{"formula": "Be1 Hg3 Te5 Zn1", "sg": "Pm, No. 6", "case": "-3% biaxial (001) strain at constant perpendicular cell length", "xc": "HSE06", "average nearest-neighbor distance ⟨dNN⟩ [angstrom]": 2.610, "shortest Hg–neighbor distance in the first coordination shell [angstrom]": 2.745, "longest Hg bond length in the first coordination shell [angstrom]": 2.777}
{"formula": "Ba3CdO4", "sg": "Amm2", "case": "on the lattice of Ba3PbO4", "xc": "HSE06", "average nearest-neighbor distance ⟨dNN⟩ [angstrom]": 2.489, "average of the 2 shortest interatomic distances from the Cd site [angstrom]": 2.154}